Calculated properties

At the HSE06 (relaxed in HSE06) level, interstitial O$_2$ in an amorphous In–Ga–Zn oxide with atomic ratio In:Ga:Zn = 4:2:3 (remark: a learned potential made the glass; not checked against measurements, and a related check on crystals missed) shows a standard deviation over sites beside voids of the effective correlation energy U of 0.16 eV. At the ωB97M-V//ωB97X-D3(BJ) level, the gas-phase ion-pair formation e⁻ + IrCp(CO)(SMe2) → IrCp(SMe2)⁻ + CO⁺ + e⁻ (remark: not checked against measurements) shows a thermochemical threshold energy at 0 K of 16.44 eV. At the DD-RSH-CAM level, interstitial aluminum (Al$_{i}$) in zinc-blende CdS (F-43m) (remark: a lower state may be missing; the guest may have taken a host atom's site; this method missed its lab check) shows a transition level above valence band (+3/+1) of 2.36 eV and a transition level below conduction band (+3/+1) of 0.32 eV. At the RPBE ΔSCF on r²SCAN+rVV10 geometries level, an S atom (in CH3O3S; bonded to 3 O and C) of reacted MeSO3H (split into CH3O3S (on Mo) and H (on O)) on O(2×1)/Mo(110) with threefold-hollow adsorption at θ_O = 0.5 (coverage 0.89 × 10¹⁴ cm⁻²) (remark: its lab check passed, but had no case like this; other products may be lower) shows a core-level S 2p3/2 binding energy (from the Fermi level, calibrated to one measured line) of 168.39 eV. According to r2SCAN, Cu vacancy in CuAl (C2/m) (the 2a Cu site, cell with β = 125°) has a relaxation volume (240-site supercell) of -4.9 Å³ and a distance from the vacant site to the nearest Al atom of 2.41 Å. According to RPBE//r²SCAN+rVV10, the reaction F(g) → F(surface) on F-covered Al(110) at a coverage of 8.9 F atoms/nm², starting from the clean surface (0.90 nm² slab cell) (remark: r2SCAN+rVV10 missed its lab check; a rebuilt layer, which a real surface needn't reach) has a mean reaction energy (from zero up to this coverage) of -5.24 eV. At the HSE06 on r²SCAN geometries level, an O atom (bonded to 2 Ga and 1 Zn; 3.42 Å from the defect) at interstitial H (charge -1; as a hydroxyl; nearest metals Ga at 2.3 Å, Zn at 2.6 Å, In at 2.8 Å, In at 2.8 Å and Zn at 2.9 Å) in amorphous InGaZnO4 of low density (5.53 g/cm³) (remark: such values missed their lab check; a learned potential made the glass; it may ionize in a larger cell; metals trap two of the electrons, and in HSE06 such forms are almost never as stable as charge +1; includes a lasting rearrangement of the glass; the sign means little, as η is near 1) shows a quadrupole coupling C_Q of ¹⁷O of 2.79 MHz. At the ωB97X-D3(BJ) level, gaseous RuH(OSi(CH3)(OSiH3)2)(chd)(CO)2 (chd: 1,3-cyclohexadiene) shows a dipole moment of 4.68 D. At the r2SCAN level, hydrogen at an interstitial site near the interface of nitrided SiO$_2$ with the polar basal faces of 4H-SiC (4.9 Å into the 4H-SiC from interface 1, the Si face, (0001), of 4H-SiC against nitrided SiO2, bonded to 1 C + 1 Si at charge +1, bonded to 2 Si at charge -1, Fermi level at the VBM of 4H-SiC, against H2 molecules) (remark: one site in one model; not checked against measurements) shows a formation energy (charge +1) of 0.65 eV and a formation energy (charge 0) of 2.87 eV. According to r²SCAN+rVV10, NH$_2$/NH$_3$-terminated AlN(0001) (3:1, one ligand on every top Al) after NH$_2$-to-F exchange at 6.0 sites/nm² (1.00 nm² slab cell) (remark: the polar slab has an unscreened field) has a mean Bader charge before the modification (surface Al bonded to 1 F of the added atoms) of 2.50 e, a mean Bader charge after the modification (surface Al bonded to 1 F of the added atoms) of 2.53 e, a mean length of the intact back bonds to N before the modification (surface Al bonded to 1 F of the added atoms) of 1.898 Å and a mean length of the intact back bonds to N after the modification (surface Al bonded to 1 F of the added atoms) of 1.887 Å. At the rev-vdW-DF2 level, a COH surface species on tetragonal MoSi$_2$(110) with Mo and Si in the outermost layer shows a shortest bond from adsorbate C to surface Si of 1.86 Å, a shortest bond from adsorbate C to surface Mo of 2.59 Å, a C-O bond length within the adsorbate of 1.38 Å and a O-H bond length within the adsorbate of 0.98 Å. At the r2SCAN level, an O atom (bonded to 4 In; 2.58 Å from the defect) at interstitial H (charge -1; as H on metal; nearest metals In at 1.9 Å, In at 2.0 Å, Ga at 2.8 Å, In at 3.0 Å and In at 3.1 Å) in amorphous oxide with a metal composition of In:Ga:Zn = 4:1:1 (remark: such values missed their lab check; a learned potential made the glass; usually not the lowest form at this charge) shows a quadrupole coupling C_Q of ¹⁷O of 1.58 MHz and a field-gradient asymmetry η of 0.88. According to PBEsol ΔSCF on r²SCAN+rVV10 geometries, an O atom (in a molecule with no bond to the surface; bonded to H and S; donating an H bond to O) of intact adsorbed MeSO3H on silanol-terminated SiO$_2$ (α-cristobalite, (101) face) with 4.9 single ≡Si–OH sites per nm² (coverage 0.61 × 10¹⁴ cm⁻²) (remark: its lab check passed, but had no case like this) has a core-level O 1s binding energy (from the vacuum level of the adsorbate-free surface, calibrated to one measured line) of 539.11 eV and a core-level O 1s binding-energy shift (relative to the substrate's own line) of 1.17 eV. According to ωB97M-V//ωB97X-D3(BJ), bond cleavage in gaseous MoOCl⁻ yielding MoCl⁻ and a neutral O atom (remark: not checked against measurements; a ground state's spin is unsure) has a dissociation energy at 0 K of 6.46 eV. At the r²SCAN+rVV10 level, a 6-atom Mo cluster on Si(111), with one CH3 on each top Si atom (lowest form found, unreacted with the surface) (remark: this method missed its lab check; an atom lies within the surface; includes the cost of raising sunken adatoms to the surface; rests on an intact structure that is metastable against reacting with the surface) shows a binding energy per atom against isolated adatoms (positive if bound) of 0.93 eV and an energy to detach one atom as an isolated adatom of 2.57 eV. According to r2SCAN, an extra K atom in amorphous GeO2 (charge +1, Fermi level at mid-gap, mean over cells' lowest sites) (remark: not checked against measurements; a learned potential made the glass) has a solution energy (against bulk K) of -3.96 eV and a solution energy (against a free K atom) of -4.80 eV.